Task: estimate the r²SCAN result for hexagonal La-Ag-Zn compound LaAg$_2$Zn$_3$ [P6/mmm].
Answer: La-5d N(E$_F$) per eV per La atom 1.16, La-4f N(E$_F$) per eV per La atom 0.13, Ag-4d N(E$_F$) per eV per Ag atom 0.047 and Zn-3d N(E$_F$) per eV per Zn atom 0.007

Q: What does r²SCAN give for trigonal Fe-Cu-Al compound FeCu$_3$Al$_6$ [P3m1]?
A: The Fe-3d N(E$_F$) per eV per Fe atom is 0.94, the Cu-3d N(E$_F$) per eV per Cu atom is 0.048 and the Al-3p N(E$_F$) per eV per Al atom is 0.17.

Q: What does r²SCAN give for tetragonal Y-Sc-Ir compound Y$_5$Sc$_4$Ir$_4$ [I4/m]?
A: The Y-4d N(E$_F$) per eV per Y atom is 1.09, the Sc-3d N(E$_F$) per eV per Sc atom is 1.11 and the Ir-5d N(E$_F$) per eV per Ir atom is 0.27.

Q: What does r²SCAN give for monoclinic Ba-In-Sn compound Ba$_5$In$_2$Sn$_5$ [C2/m]?
A: The Ba-5d N(E$_F$) per eV per Ba atom is 0.13, the In-5s N(E$_F$) per eV per In atom is 0.044, the In-5p N(E$_F$) per eV per In atom is 0.060, the Sn-5s N(E$_F$) per eV per Sn atom is 0.016 and the Sn-5p N(E$_F$) per eV per Sn atom is 0.24.

Task: estimate the r²SCAN result for tetragonal Mo-Cr-Pd compound MoCr$_2$Pd$_9$ [P4/mmm].
Answer: Mo-4d N(E$_F$) per eV per Mo atom 1.77, Cr-3d N(E$_F$) per eV per Cr atom 1.51 and Pd-4d N(E$_F$) per eV per Pd atom 0.66

Q: What does r²SCAN give for tetragonal Sr-Pd-Au-Zn compound Sr$_2$PdAu$_3$Zn$_4$ [P$\bar{4}$m2]?
A: The Sr-4d N(E$_F$) per eV per Sr atom is 0.54, the Pd-4d N(E$_F$) per eV per Pd atom is 0.19, the Au-5d N(E$_F$) per eV per Au atom is 0.064 and the Zn-3d N(E$_F$) per eV per Zn atom is 0.006.

Task: estimate the r²SCAN result for tetragonal Ti-Pd-Pt compound Ti$_5$PdPt$_4$ [P4/mmm].
Answer: Ti-3d N(E$_F$) per eV per Ti atom 0.87, Pd-4d N(E$_F$) per eV per Pd atom 0.21 and Pt-5d N(E$_F$) per eV per Pt atom 0.22

Task: estimate the r²SCAN+rVV10 result for La6RuTe5 [C2/m].
Answer: La-5d N(E$_F$) per eV per La atom 0.66, La-4f N(E$_F$) per eV per La atom 0.090, Ru-4d N(E$_F$) per eV per Ru atom 0.33, Te-5s N(E$_F$) per eV per Te atom 0.002 and Te-5p N(E$_F$) per eV per Te atom 0.058

Task: estimate the r²SCAN+rVV10 result for rhombohedral Sn-Bi compound Sn$_4$Bi [R$\bar{3}$m].
Answer: Sn-5s N(E$_F$) per eV per Sn atom 0.086, Sn-5p N(E$_F$) per eV per Sn atom 0.41, Bi-6s N(E$_F$) per eV per Bi atom 0.027 and Bi-6p N(E$_F$) per eV per Bi atom 0.59

Q: What does r²SCAN give for cubic Sc-Rh-Pt compound Sc$_2$RhPt [Fm$\bar{3}$m]?
A: The Sc-3d N(E$_F$) per eV per Sc atom is 0.38, the Rh-4d N(E$_F$) per eV per Rh atom is 0.48 and the Pt-5d N(E$_F$) per eV per Pt atom is 0.32.

Q: What does r²SCAN+rVV10 give for monoclinic La$_6$Ge$_2$PS$_3$ [C2/m]?
A: The La-5d N(E$_F$) per eV per La atom is 0.30, the La-4f N(E$_F$) per eV per La atom is 0.043, the Ge-4s N(E$_F$) per eV per Ge atom is 0.001, the Ge-4p N(E$_F$) per eV per Ge atom is 0.15, the P-3p N(E$_F$) per eV per P atom is 0.046 and the S-3p N(E$_F$) per eV per S atom is 0.038.

Task: estimate the r²SCAN result for tetragonal lanthanum rhodium zinc silicide (LaRh$_2$ZnSi) [P4/nmm].
Answer: La-5d N(E$_F$) per eV per La atom 0.46, La-4f N(E$_F$) per eV per La atom 0.067, Rh-4d N(E$_F$) per eV per Rh atom 0.28, Zn-3d N(E$_F$) per eV per Zn atom 0.008 and Si-3p N(E$_F$) per eV per Si atom 0.22

Task: estimate the r²SCAN+rVV10 result for monoclinic Ba-Au-Bi compound Ba$_4$Au$_2$Bi$_5$ [P2/m].
Answer: Ba-5d N(E$_F$) per eV per Ba atom 0.26, Au-5d N(E$_F$) per eV per Au atom 0.058, Bi-6s N(E$_F$) per eV per Bi atom 0.025 and Bi-6p N(E$_F$) per eV per Bi atom 0.37

Q: What does r²SCAN give for SrIrO4 [Pbcm]?
A: The Sr-4d N(E$_F$) per eV per Sr atom is 0.011, the Ir-5d N(E$_F$) per eV per Ir atom is 0.26 and the O-2p N(E$_F$) per eV per O atom is 0.097.

Q: What does r²SCAN give for orthorhombic Ca-Cu-In compound CaCu$_5$In$_7$ [Imm2]?
A: The Ca-3d N(E$_F$) per eV per Ca atom is 0.32, the Cu-3d N(E$_F$) per eV per Cu atom is 0.077, the In-5s N(E$_F$) per eV per In atom is 0.096 and the In-5p N(E$_F$) per eV per In atom is 0.27.

Task: estimate the r²SCAN result for Rh3CuB2 [#12].
Answer: Rh-4d N(E$_F$) per eV per Rh atom 0.64, Cu-3d N(E$_F$) per eV per Cu atom 0.20 and B-2p N(E$_F$) per eV per B atom 0.13

Q: What does r²SCAN give for hexagonal Sc-Ag-Au compound Sc$_3$Ag$_3$Au$_2$ [P$\bar{6}$2m]?
A: The Sc-3d N(E$_F$) per eV per Sc atom is 0.89, the Ag-4d N(E$_F$) per eV per Ag atom is 0.048 and the Au-5d N(E$_F$) per eV per Au atom is 0.046.

Task: estimate the r²SCAN result for Ca3Pd2Zn4 [C2/m].
Answer: Ca-3d N(E$_F$) per eV per Ca atom 0.55, Pd-4d N(E$_F$) per eV per Pd atom 0.16 and Zn-3d N(E$_F$) per eV per Zn atom 0.007

Q: What does r²SCAN give for tetragonal Ru-Rh-Pt compound Ru$_4$Rh$_4$Pt [I4/mmm]?
A: The Ru-4d N(E$_F$) per eV per Ru atom is 0.97, the Rh-4d N(E$_F$) per eV per Rh atom is 0.88 and the Pt-5d N(E$_F$) per eV per Pt atom is 0.40.

Task: estimate the r²SCAN result for orthorhombic MoPt$_2$Ge$_2$Si [Pmc2$_1$].
Answer: Mo-4d N(E$_F$) per eV per Mo atom 0.48, Pt-5d N(E$_F$) per eV per Pt atom 0.14, Ge-4s N(E$_F$) per eV per Ge atom 0.041, Ge-4p N(E$_F$) per eV per Ge atom 0.13 and Si-3p N(E$_F$) per eV per Si atom 0.084

Task: estimate the r²SCAN result for Pd8SnGe2 [Immm].
Answer: Pd-4d N(E$_F$) per eV per Pd atom 0.19, Sn-5s N(E$_F$) per eV per Sn atom 0.065, Sn-5p N(E$_F$) per eV per Sn atom 0.32, Ge-4s N(E$_F$) per eV per Ge atom 0.051 and Ge-4p N(E$_F$) per eV per Ge atom 0.31

Q: What does r²SCAN give for monoclinic La-Co-Ga compound La$_2$CoGa [P2$_1$/m]?
A: The La-5d N(E$_F$) per eV per La atom is 0.93, the La-4f N(E$_F$) per eV per La atom is 0.11, the Co-3d N(E$_F$) per eV per Co atom is 0.56, the Ga-4s N(E$_F$) per eV per Ga atom is 0.045 and the Ga-4p N(E$_F$) per eV per Ga atom is 0.51.

Task: estimate the r²SCAN result for monoclinic La-Au-Ga compound LaAuGa [C2/m].
Answer: La-5d N(E$_F$) per eV per La atom 0.73, La-4f N(E$_F$) per eV per La atom 0.10, Au-5d N(E$_F$) per eV per Au atom 0.072, Ga-4s N(E$_F$) per eV per Ga atom 0.025 and Ga-4p N(E$_F$) per eV per Ga atom 0.52

Task: estimate the r²SCAN result for monoclinic Sr-Cu-Zn compound Sr$_3$Cu$_4$Zn$_2$ [C2/m].
Answer: Sr-4d N(E$_F$) per eV per Sr atom 0.76, Cu-3d N(E$_F$) per eV per Cu atom 0.082 and Zn-3d N(E$_F$) per eV per Zn atom 0.008

Q: What does r²SCAN give for tetragonal Hf-Ni-Ga compound HfNi$_{12}$Ga$_3$ [P4/mmm]?
A: The Hf-5d N(E$_F$) per eV per Hf atom is 0.17, the Ni-3d N(E$_F$) per eV per Ni atom is 0.64, the Ga-4s N(E$_F$) per eV per Ga atom is 0.059 and the Ga-4p N(E$_F$) per eV per Ga atom is 0.12.

Task: estimate the r²SCAN result for orthorhombic Ca-Au-In compound Ca$_2$Au$_3$In$_4$ [Pnma].
Answer: Ca-3d N(E$_F$) per eV per Ca atom 0.35, Au-5d N(E$_F$) per eV per Au atom 0.078, In-5s N(E$_F$) per eV per In atom 0.068 and In-5p N(E$_F$) per eV per In atom 0.47

Q: What does r²SCAN give for orthorhombic Mg-Pd-Cu compound Mg$_2$Pd$_5$Cu [Pbam]?
A: The Pd-4d N(E$_F$) per eV per Pd atom is 0.38 and the Cu-3d N(E$_F$) per eV per Cu atom is 0.27.

Task: estimate the r²SCAN result for orthorhombic Sr-Mg-Cu compound SrMgCu [Immm].
Answer: Sr-4d N(E$_F$) per eV per Sr atom 0.72 and Cu-3d N(E$_F$) per eV per Cu atom 0.058

Q: What does r²SCAN give for cubic Sc-Co-Zn compound Sc$_2$CoZn [Fm$\bar{3}$m]?
A: The Sc-3d N(E$_F$) per eV per Sc atom is 0.65, the Co-3d N(E$_F$) per eV per Co atom is 0.22 and the Zn-3d N(E$_F$) per eV per Zn atom is 0.016.

Task: estimate the r²SCAN result for rhombohedral Mg-Rh-Sn compound Mg$_2$Rh$_3$Sn$_2$ [R3m].
Answer: Rh-4d N(E$_F$) per eV per Rh atom 0.65, Sn-5s N(E$_F$) per eV per Sn atom 0.061 and Sn-5p N(E$_F$) per eV per Sn atom 0.57

Task: estimate the r²SCAN result for orthorhombic Pd-Bi compound Pd$_{13}$Bi$_3$ [Amm2].
Answer: Pd-4d N(E$_F$) per eV per Pd atom 0.35, Bi-6s N(E$_F$) per eV per Bi atom 0.059 and Bi-6p N(E$_F$) per eV per Bi atom 0.33

Task: estimate the r²SCAN result for hexagonal U-Cu-Sn compound UCu$_5$Sn [P6$_3$/mmc].
Answer: U-6d N(E$_F$) per eV per U atom 0.50, U-5f N(E$_F$) per eV per U atom 1.53, Cu-3d N(E$_F$) per eV per Cu atom 0.080, Sn-5s N(E$_F$) per eV per Sn atom 0.023 and Sn-5p N(E$_F$) per eV per Sn atom 0.33